{"compound": "non-crystalline InGaZnO4 formed by cooling at 3 kelvin per picosecond", "system": "O atom (bonded to 2 Ga and 2 Zn; to 1 In, 1 Ga and 1 Zn without the defect; 3.91 Å from the defect) at interstitial H (charge -1; as a hydroxyl; nearest metals Ga at 2.4 Å, Ga at 2.4 Å, In at 2.6 Å, In at 2.7 Å and In at 2.9 Å)", "method": "DFT-r2SCAN", "remark": "such values missed their lab check; a learned potential made the glass; metals trap two of the electrons, and in HSE06 such forms are almost never as stable as charge +1", "¹⁷O QCC (C_Q) [MHz]": -1.78, "asymmetry ηQ of the quadrupole coupling tensor": 0.84}